When the (100) facet of W3Mo2 in C2/m, monoclinic (19.2 Å thin film) is calculated with r2SCAN meta-GGA, the work function is 4.36 eV.
When the (110) facet of YInN2 in P4/mmm, tetragonal (9.5 Å thin film) is calculated with DFT (PBEsol), the work function is 3.71 eV.
We ran HSE06 hybrid DFT on a sheet of TaTe2 (remark: doubtful: this k-mesh is coarse for a metal) and found that its work function is 4.90 eV.
When the (100) surface of orthorhombic PtSi in Pnma (8.4 Å film) is calculated with DFT (PBEsol), the work function is 5.03 eV. In the lab, PtSi (Pnma) shows a work function of 5.4 eV (approximate mid-value of reported values).
When the (100) facet of Nb2CN in Imm2, orthorhombic (7.5 Å thin film) is calculated with r2SCAN meta-GGA, the work function is 4.01 eV.
We ran r2SCAN meta-GGA on the (001) surface of B33 ZrNi in Cmcm (10.2 Å film) and found that its work function is 3.89 eV.
We ran DFT (PBE) on the (100) facet of WVO4 in Cmmm, orthorhombic (13.3 Å thin film) and found that its work function is 4.70 eV.
When a (001) film of MoCo2B4 (about 12 Å thick) is calculated with WC, the work function is 5.13 eV.
We ran r2SCAN meta-GGA on the (001) facet of Sn in Cmce, orthorhombic (12.9 Å thin film) and found that its work function is 4.12 eV. As measured, Sn (phase not stated) has a work function of 4.42 eV (relatively uncertain value, contact potential difference).
We ran r2SCAN+SOC on a sheet of CdI2-type PtSe2 (layer count 4) (remark: doubtful) and found that its work function is 4.81 eV.
When the (010) facet of PtNiSi2 in Pmc21, orthorhombic (5.9 Å thin film) is calculated with DFT (PBE), the work function is 4.74 eV.
When the (11-20) surface of TiNbAlC in P-3m1 (6.1 Å film) is calculated with r2SCAN meta-GGA, the work function is 3.36 eV.
We ran DFT (PBE) on the (11-20) facet of CrNbC2 in P-6m2, hexagonal (7.3 Å thin film) (remark: doubtful) and found that its work function is 3.84 eV.
When the (100) facet of WMoSi4 in Cmmm, orthorhombic (9.0 Å thin film) is calculated with r2SCAN meta-GGA, the work function is 4.25 eV.
We ran DFT (PBEsol) on Sb substituting for Te in a sheet of Ga2TeSe (under +0.5% of biaxial strain in its plane, 11.1% Sb) (remark: doubtful) and found that its work function is 5.56 eV.
We ran DFT (PBE) on a (110) film of CoFe (~8 Å thick, outermost Fe replaced by Pt) and found that its work function is 5.25 eV.